Simulation summary

Q: What does HSE give for Ga2AlAs3 (F222)?
A: The volume is 19 Å³ per atom.

Task: estimate the GGA-PBEsol result for MgHgO2 (R-3m).
Answer: elastic constant C13 57.43 GPa, elastic constant C33 412.2 GPa, elastic constant C44 5.17 GPa and Poisson's ratio (Hill average) 0.370

Q: What does GGA-PBEsol give for SnNb3C2Ge2 (Pmm2)?
A: The lowest optical phonon at the zone centre (negative if imaginary) is -54.48 cm⁻¹.

Q: What does RS-DDH give for YHBrI (P63mc) (-1% uniaxial strain along [0001])?
A: The calculated smallest direct gap is 4.777 eV.